Calculated properties

Formula	Space group	Case	Functional	Remark	E_a of the formula-unit net-transport diffusivity (not tracer) at 300 °C, ∥ a [eV]	Base-10 logarithm of the formula-unit diffusion coefficient for net, non-tracer transport parallel to a, in cm²/s, at 100 °C	Base-10 logarithm of the formula-unit diffusion coefficient for net, non-tracer transport parallel to a, in cm²/s, at 300 °C	Base-10 logarithm of the formula-unit diffusion coefficient for net, non-tracer transport parallel to a, in cm²/s, at 400 °C	a-axis Arrhenius prefactor of the formula-unit diffusivity for net mass transport, non-tracer [cm²/s]	Activation volume ΔV* of the net-transport diffusion coefficient of complete formula units along a (not a tracer coefficient) [atomic volumes]
Al6 Re1	Cmcm, #63	0.2 at.% Re-rich	r²SCAN + transition-state theory with r²SCAN vibrations	this method missed its lab check on diffusion in compounds; a lower path may exist	2.32	-33.2	-22.2	-19.2	0.02	-0.26